First-principles data

Crystal  Space group  Method  Energy of formation [eV/atom]
Sr6Te4SSe  C2/m  PET-OMAD-S (machine-learned potential)  -1.85